Within WC, rhombohedral USn in R-3m is found to have a DOS within ~0.2 eV of E<sub>F</sub> of 2.199 states/eV per atom, a mean Fermi speed of 2.387 10⁵ m/s, a spin polarization around the Fermi energy of 55.18 % and a maximum atom-resolved spin moment of 1.703 Bohr magnetons.
Within DFT (r2SCAN), Y6ScGaN8 in P2/m (+1.5% biaxial strain in the (001) plane) is found to have an a-axis length of 5.997 Å, a cell length b of 3.422 Å, a cell length c of 11.03 Å, a density of 5.653 g/cc, a ⟨d<sub>NN</sub>⟩ of 2.372 Å and a distance from scandium to the closest atom in its first coordination shell of 2.312 Å.